Simulation summary

Q: What does B3LYP-D4/C-PCM with 12 explicit outer waters give for [Co(C5H7NO4)(H2O)3](aq) (octahedral, quartet, ligand bound by 1 amine N and 2 carboxyl O; ligand, in any protonation state: L-glutamate)?
A: The mean bond length from Co to the ligand's carboxyl O is 2.115 Å, the mean bond length from Co to the ligand's amine N is 2.142 Å, the mean bond length from Co to water is 2.151 Å, the number of hydrogen bonds donated to the outer waters is 7 and the number of hydrogen bonds accepted from the outer waters is 8.